r2SCAN gives Ba3Hf2TiO9 (P-3m1) a largest ω$_{LO}$ among the polar modes of 795 1/cm.
r2SCAN predicts that triclinic CdC$_{7}$H$_{2}$O$_{6}$·3H$_{2}$O (No. 1) has a static k value of 5.
r2SCAN predicts that monoclinic LiMoO$_{2}$(PO$_{4}$) (No. 14) has a Li RMS displacement per axis at 0 K of 0.101 Å, a Mo RMS displacement per axis at 0 K of 0.035 Å, a P RMS displacement per axis at 0 K of 0.039 Å and an O RMS displacement per axis at 0 K of 0.059 Å.
r2SCAN predicts that Sr2DyRuO6 (P21/c) has a largest phonon frequency in the Brillouin zone of 763 1/cm, an average phonon frequency of 303 1/cm, a first-moment Debye temperature of 581 K, a maximum phonon gap of 107 1/cm, a zero-point vibrational energy of 56.3 meV per atom and a specific heat c$_{v}$ at 298 K of 0.380 J g⁻¹ K⁻¹.